First-principles data

When LiCdFeF6 (P-31c) is calculated with r²SCANh, the highest magnetic moment on any atom is 4.09 μB, the magnetization is 0.00 T and the energy of the lowest non-ferromagnetic order relative to the ferromagnetic state is -1 meV per magnetic atom. We ran r2SCAN on FePd6Au (P4/mmm) and found that its highest magnetic moment on any atom is 3.56 μB, its magnetization is 0.52 T, its magnitude of the spin polarisation P at the Fermi energy is 58 % and its energy of the lowest non-ferromagnetic order relative to the ferromagnetic state is 25 meV per magnetic atom. We ran r2SCAN on MnSc2Se2S2 (Imma) and found that its highest magnetic moment on any atom is 4.22 μB, its magnetization is 0.00 T and its energy of the lowest non-ferromagnetic order relative to the ferromagnetic state is -7 meV per magnetic atom. We ran r2SCAN on Sc5MgCo4 (P4/mmm) and found that its highest magnetic moment on any atom is 1.28 μB, its magnetization is 0.10 T, its magnitude of the spin polarisation P at the Fermi energy is 38 % and its energy of the lowest non-ferromagnetic order relative to the ferromagnetic state is 6 meV per magnetic atom. We ran r2SCAN on pyrochlore Eu2Mo2O7 and found that its highest magnetic moment on any atom is 6.28 μB, its magnetization is 1.31 T, its magnitude of the spin polarisation P at the Fermi energy is 100 % and its energy of the lowest non-ferromagnetic order relative to the ferromagnetic state is 8 meV per magnetic atom. We ran r²SCAN+U on Ca4Fe9O17 (P1) (remark: the magnetic order is undecided) and found that its highest magnetic moment on any atom is 3.98 μB, its magnetization is 0.00 T and its energy of the lowest non-ferromagnetic order relative to the ferromagnetic state is -96 meV per magnetic atom. When YMn7O12 (Im-3) is calculated with r²SCAN+U, the highest magnetic moment on any atom is 3.51 μB, the magnetization is 1.59 T, the magnitude of the spin polarisation P at the Fermi energy is 100 % and the energy of the lowest non-ferromagnetic order relative to the ferromagnetic state is 22 meV per magnetic atom. When V3Co3Ga2 (R3m) is calculated with r2SCAN, the highest magnetic moment on any atom is 1.55 μB, the magnetization is 0.00 T, the magnitude of the spin polarisation P at the Fermi energy is 0.00 % and the energy of the lowest non-ferromagnetic order relative to the ferromagnetic state is -15 meV per magnetic atom. We ran r2SCAN on Fe4Pt (R-3m) and found that its highest magnetic moment on any atom is 3.05 μB, its magnetization is 2.22 T, its magnitude of the spin polarisation P at the Fermi energy is 46 % and its energy of the lowest non-ferromagnetic order relative to the ferromagnetic state is 135 meV per magnetic atom. When α-AgF2 (Pbca) is calculated with r2SCAN, the highest magnetic moment on any atom is 0.48 μB, the magnetization is 0.00 T and the energy of the lowest non-ferromagnetic order relative to the ferromagnetic state is -52 meV per magnetic atom. As measured, it has an ordered moment of 0.66 μB (orthorhombic, for Ag, 4.2 K). When Ca3RuO6 (R-3) is calculated with r2SCAN, the highest magnetic moment on any atom is 1.17 μB, the magnetization is 0.17 T, the magnitude of the spin polarisation P at the Fermi energy is 100 % and the energy of the lowest non-ferromagnetic order relative to the ferromagnetic state is 17 meV per magnetic atom. When MnC4N4H20Te2 (P-1) is calculated with r²SCAN+rVV10, the highest magnetic moment on any atom is 4.23 μB, the magnetization is 0.00 T and the energy of the lowest non-ferromagnetic order relative to the ferromagnetic state is -2 meV per magnetic atom.